We ran MACE-MPA-0 (machine-learned potential) on RuNi<sub>3</sub>Si<sub>8</sub> (space group P4/mmm) and found that its formation energy is -0.37 eV per atom.

When Co<sub>2</sub>PtPd (space group Cmmm) (-1% uniaxial deformation along [001]) is calculated with PET-OMat-S (machine-learned potential), the volume is 13.3 Å³ per atom.

We ran MACE-MPA-0 (machine-learned potential) on HfNbN<sub>2</sub> (space group P3m1) (remark: doubtful: it relaxed to a cell whose proportions differ from the given one's by over 8%; without LO-TO splitting) and found that its highest zone-center phonon frequency is 469 cm⁻¹.

We ran PET-OMat-S (machine-learned potential) on In2GaBSb4 (space group R3m) (remark: without LO-TO splitting) and found that its highest zone-center phonon frequency is 503 cm⁻¹.

When a nanosheet of MoO<sub>3</sub> (-1.5% in-plane biaxial strain) is calculated with HSE06 hybrid DFT, the calculated band gap is 2.58 eV.

When LaAu<sub>3</sub>SiAl (space group P2/m) is calculated with GGA-PBE, the density of states within about 0.2 eV of the Fermi level is 0.375 states/eV per atom.

We ran GGA-PBEsol on ordered GaP<sub>0.2</sub>As<sub>0.8</sub> (space group I-4m2) and found that its hole mass (harmonic mean over directions) is 0.098 m_e.

We ran GGA-PBE on Y<sub>2</sub>Sc<sub>2</sub>InN<sub>5</sub> (space group I4/mmm) and found that its volume is 13.2 Å³ per atom.

When L12 LuAl<sub>3</sub> is calculated with WC, the density of states within about 0.2 eV of the Fermi level is 0.331 states/eV per atom.

When NiTi austenite is calculated with GGA-PBEsol, the bulk modulus is 174 GPa. As measured, it has a bulk modulus of 140 GPa (B2).

When WTaSe<sub>4</sub> (space group P-3m1) is calculated with rVV10, the density is 8.498 g/cm³, the mean distance to the nearest neighbour is 2.603 Å, the lattice constant a is 3.426 Å, the lattice constant c is 26.18 Å and the mean distance from the Se site to its 3 nearest neighbours is 2.603 Å. Measurements on W0.50Ta0.50Se2 (alloy, CdCl2 type, R-3m) find a density of 8.999 g/cm³ (powder, X-ray density).

We ran GGA-PBE on CdScAlTe<sub>4</sub> (space group I-4) and found that its volume is 35.4 Å³ per atom.